First-principles data

crystal	space group	system	functional	energy relative to the unstrained cell [meV/atom]	mean in-plane stress, positive in tension [GPa]
ordered WS1.25Te0.75	Cm	-3.6% isotropic strain within the (100) plane	PBE+D3(BJ)	40.16	-9.460
CaZrC4	P-1	+3.6% isotropic strain within the (001) plane	MACE-MPA-0 (machine-learned potential)	12.13	3.656